Simulation summary

## hexagonal rhenium(10-11) surface in No. 194, slab thickness = 8.7 Å
GGA-PBEsol results
average DOS within approximately ±0.2 eV of the Fermi level: 0.772 states/eV per atom

## tetragonal Pt2CeSi2 in No. 129
optB88-vdW results
average DOS within approximately ±0.2 eV of the Fermi level: 0.793 states/eV per atom

## wurtzite indium monophosphide(10-10) surface in No. 186, slab thickness = 14.4 Å
HSE06@PBE results
valence band maximum below the vacuum level: 5.52 eV
expt.: InP (F-43m): ionisation energy 5.7 eV (sum of gap and electron affinity)

## monoclinic Ni2GeSi in No. 11
PET-OMat-S (machine-learned potential) results
bulk modulus B0: 146 GPa

## hexagonal KAs4O6Cl in No. 191, Si_As defect, 1 out of 12
GGA-PBE results
total magnetic moment per cell: 1 μ_B
maximum site-projected spin moment: 0.264 μ_B

## indium monoarsenide, (10-10) thin film, ca. 8 Å thick
HSE06@PBE results
calculated minimum direct band gap: 1.278 eV

## tetragonal lanthanum nickel borocarbide in No. 139, neutral Ni_B defect, 30-atom supercell, elemental reference states
LAK results
remark: doubtful: it includes the strain energy of another functional's geometry
formation enthalpy: 2.39 eV

## triclinic niobium oxydiiodide in No. 1, neutral V_O defect, 32-atom supercell, elemental reference states
PBE+D3(BJ) results
formation enthalpy: 5.21 eV

## monoclinic SnGeO4(010) surface in No. 14, slab thickness = 7.0 Å
PBE0@PBE results
calculated minimum direct band gap: 3.971 eV

## trigonal Sn2GeSi in No. 156, neutral V_Sn defect (next to 1 Ge and 3 Si), (0001) biaxial strain ε = -0.75%, 36-atom cell, relative to the pure elements
PBE+D3(BJ) results
remark: doubtful: it includes the strain energy of another functional's geometry
formation enthalpy: 1.47 eV

## NbW3S4Se4 in P3m1, neutral Se vacancy (site 3 of 4), 36-atom cell, from the pure elements
MACE-MPA-0 (machine-learned potential) results
remark: doubtful: it includes the strain energy of another functional's geometry
formation enthalpy: 2.33 eV

## monoclinic gallium sesquitelluride in No. 9
HSE06@PBE results
calculated minimum direct band gap: 1.352 eV

## CoNiAs2 in P-3m1
PET-OMat-S (machine-learned potential) results
mean atomic volume: 14.0 A^3/atom

## rhombohedral Al2Ga2InSb5(11-20) surface in No. 160, slab thickness = 4.4 Å
r2SCAN meta-GGA results
E_surf: 0.45 J m-2

## triclinic SiGe in No. 1
GGA-PBE results
length of lattice vector a: 3.975 Å
b-axis lattice constant: 6.865 Å
c-axis lattice parameter: 10.48 Å

## alpha-GeTe in R3m
HSEsol results
calculated minimum direct band gap: 1.061 eV

## hexagonal Cd4Te3Se in No. 186
PW91 results
remark: doubtful: it includes the strain energy of another functional's geometry
enthalpy of formation: -0.50 eV per atom

## α-SnO in P4/nmm, Al substituting for Sn, 1 in 16
DFT-LDA results
average DOS within approximately ±0.4 eV of the Fermi level: 0.088 states/eV per atom

## PbSnS2 in Pmc21, (110) surface, 14.8 Å film
DFT-LDA results
remark: doubtful: it includes the strain energy of another functional's geometry
E_surf: 0.35 J m-2

## dirhodium trisulfide, (0001) thin film, ca. 8 Å thick
HSE06@PBE results
calculated minimum direct band gap: 0.958 eV

## gray antimony (Sb), (11-20) face, slab thickness = 6.5 Å
GGA-PBE results
remark: doubtful: it includes the strain energy of another functional's geometry
E_surf: 0.41 J m-2

## TaWO4, (100) film, about 10 Å thick ({110} on the underlying tetragonal axes), with Se for the outermost O
GGA-PBEsol results
average DOS within approximately ±0.2 eV of the Fermi level: 0.452 states/eV per atom

## orthorhombic RuGeO4(010) surface in No. 65, slab thickness = 12.7 Å
GGA-PBEsol results
E_surf: 1.41 J m-2

## TiTaNbC3 in Imm2, neutral C vacancy (site 2 of 3), 30-atom cell, from the pure elements
GGA-PBE results
remark: doubtful: it includes the strain energy of another functional's geometry
formation enthalpy: 0.51 eV

## monoclinic HfSSe in No. 11
PBE+D3(BJ) results
length of lattice vector a: 5.972 Å
b-axis lattice constant: 3.660 Å
c-axis lattice parameter: 6.324 Å
volumetric mass density: 6.958 g cm⁻³
mean NN distance: 2.573 Å
β (conventional cell): 90.72 °

## monoclinic Al3Ga2B3N8 in No. 6
PET-OMAD-S (machine-learned potential) results
bulk modulus B0: 236 GPa

## orthorhombic VRuO4(010) surface in No. 65, slab thickness = 6.6 Å
GGA-PBEsol results
average DOS within approximately ±0.2 eV of the Fermi level: 0.708 states/eV per atom

## monoclinic WTaS4 in No. 8
rev-vdW-DF2 results
mean atomic volume: 18.4 A^3/atom

## tetragonal NiCoZrSi2 in No. 119, Ta_Zr defect, 1 out of 5
GGA-PBE results
remark: doubtful: it includes the strain energy of another functional's geometry
energy of substitution: 1.66 eV

## InGa3Al3P7 in Cm
PET-MAD-S 1.6+D3(BJ) (machine-learned potential) results
enthalpy of formation: -0.57 eV per atom

## trigonal Si3Ge2Sn(11-20) surface in No. 156, 8.1 Å film with H-terminated surfaces
DFT-LDA results
remark: doubtful: it includes the strain energy of another functional's geometry
excess energy per unit surface area vs. the bulk and free H2 molecules: 0.003 J m-2

## Zr3Si2GeN8 in C2
GGA-PBE results
remark: doubtful: the cell and its end members may not have kept one structure
ΔE_mix vs. C2 Zr3Ge3N8 and C2 Zr3Si3N8: -37.82 meV per atom